Simulation summary

formula	space group	system	theory	remark	result
Cs2NbClI5	I4mm	neutral Cl vacancy, 36-atom cell	r2SCAN meta-GGA	-	average displacement of first-nearest-neighbor atoms away from the defect site 0.493 Å; largest host-atom relaxation distance 0.493 Å
Sc$_{3}$GaAl$_{2}$N$_{6}$	P$\bar{3}$m1, No. 164	neutral Ga on the Sc site (site 2 of 2), 48-atom supercell	HSE06 hybrid DFT	-	calculated widest band gap in the vicinity of the Fermi level 2.323 eV; calculated energy gap between occupied and unoccupied states 2.323 eV
Co7Ga	Fm-3m	Si substituting for Ga, 1 in 4	r2SCAN meta-GGA	-	unit cell dimension a 7.078 Å; doped-site bond distance d$_{avg}$, averaged over the 12 nearest neighbours 2.467 Å; per-atom volume change ΔV/V$_{0}$ -0.920 %
MgBe$_{2}$S$_{3}$	Cc, No. 9	(010) facet, 5.5 Å thick film	GW (G0W0@PBEsol)	-	calculated E$_{g}$ (direct) 5.081 eV
FePd$_{2}$Zn	P4/mmm, No. 123	(110) facet, 5.9 Å thick film	WC	-	magnetic moment 0.88 μB/atom
La$_{2}$Pt$_{4}$AlSi$_{3}$	C222, No. 21	Pb at the Si position (4-fold site), substituted fraction x = 1/9	DFT (PBEsol)	-	substitutional energy 1.59 eV
MnPd$_{6}$Al	P4/mmm, No. 123	neutral vacant Pd site (next to 4 Mn and 8 Pd), 32-atom supercell	DFT (PBEsol)	-	density of states within about 0.4 eV of the Fermi energy 0.799 states/eV per atom; spin polarization near E$_{F}$ 8.71 %; net magnetic moment of the simulation cell (spin only) 16.03 μB; largest single-site spin moment (m$_{max}$) 3.824 μB
Mg2ZnCdS3Se	P4/mmm	-	AM05	doubtful: the cell and its end members may not have kept one structure	ΔE$_{mix}$ vs. P4/mmm Mg$_{2}$Cd$_{2}$S$_{3}$Se and P4/mmm Mg$_{2}$Zn$_{2}$S$_{3}$Se 20.55 meV atom⁻¹